First-principles data

r2SCAN meta-GGA predicts that an In atom (bonded to 6 O; 3.85 Å from the defect) at an O vacancy (charge +2; the missing O was bonded to 3 In and 1 Zn; nearest metals In at 2.2 Å, Zn at 2.3 Å, In at 2.4 Å, In at 2.6 Å and Ga at 3.1 Å) in InGaZnO4 with an amorphous structure (remark: such values missed their lab check, which had only other elements; a learned potential made the glass) has a quadrupole coupling C_Q of ¹¹⁵In of 303 MHz and a field-gradient asymmetry η of 0.84. r2SCAN meta-GGA gives an O atom (bonded to 3 In; 3.28 Å from the defect) at interstitial H (charge +1; as a hydroxyl; nearest metals In at 2.3 Å, In at 2.6 Å, In at 2.7 Å, In at 2.7 Å and Ga at 3.0 Å) in amorphous In-Ga-Zn-O (In:Ga:Zn = 2:2:1) (remark: such values missed their lab check; a learned potential made the glass; includes a lasting rearrangement of the glass) a quadrupole coupling C_Q of ¹⁷O of -3.66 MHz and a field-gradient asymmetry η of 0.69. rev-vdW-DF2 gives bond scission in adsorbed CCHCHC to give 2 CHC* on the Al/Ni-terminated surface of NiAl(110) a C-C distance in the transition state (breaking bond) of 1.94 Å, a magnitude of the transition state's imaginary frequency (rigid slab) of 229 cm-1, a net Bader charge on the adsorbate in the transition state of -2.61 e and a zero-point correction to the forward barrier of -0.10 eV. LAK on r2SCAN geometries gives an O atom (bonded to 1 In, 1 Ga and 2 Zn at 1.83 to 2.52 Å) in amorphous In-Ga-Zn-O (In:Ga:Zn = 3:1:2) (defect-free quenched configuration #4) (remark: such values missed their lab check; a learned potential made the glass) a quadrupole coupling C_Q of ¹⁷O of 2.49 MHz. dielectric-dependent range-separated hybrid r2SCAN gives interstitial Ni inside the layer in free-standing monolayer 2H-MoS2 (remark: the same atoms are lower as another defect; such values missed their lab check) a transition level above valence band (+1/0) of 0.66 eV, a transition level below conduction band (+1/0) of 2.09 eV and a transition level relative to the vacuum level (+1/0) of -6.00 eV. r2SCAN on HSE06 geometries predicts that a Ga-vacancy complex in silicon (charge 0, spin 1/2, about Cs symmetry, nucleus: Si with 4 Si at 2.36 Å, 5.91 Å from the atom with the most spin, mean of 2 alike) (remark: the isotropic part lacks core polarization) has an isotropic ²⁹Si hyperfine coupling a of -12.7 MHz and an axial ²⁹Si hyperfine coupling b (A∥ = a + 2b) of -1.99 MHz. r2SCAN+rVV10 gives the reaction O-TaCl4* + NH3 → O-TaCl3(NH2)* + HCl (co-reactant's ligand exchange; following O-H* + TaCl5 → O-TaCl4* + HCl; the grafted Ta is bonded to one O and one OH of the surface) on SiO2(101) surface (α-cristobalite) bearing 4.9 OH/nm² as single silanols (cell cross-section 1.63 nm² parallel to the surface) a Bader charge of the reacting O atom at the transition state of -1.38 e, a Bader charge of the reacting Ta atom at the transition state of 2.75 e, a Bader charge of the reacting Cl atom at the transition state of -0.57 e and a Bader charge of the reacting N atom at the transition state of -1.25 e. r2SCAN on HSE06 geometries gives the Al self-interstitial in aluminum nitride (charge +2, spin 1/2, about C3v symmetry, nucleus: N with 4 Al at 1.87 to 1.89 Å, 5.7 Å from the atom with the most spin, mean of 3 alike) (remark: this charge is never the stable one; rough, as it's sensitive to the k-mesh; in a test radical the isotropic part was over 25% off the all-electron value) an isotropic ¹⁴N hyperfine coupling a of 4.53 MHz and an axial ¹⁴N hyperfine coupling b (A∥ = a + 2b) of 0.29 MHz.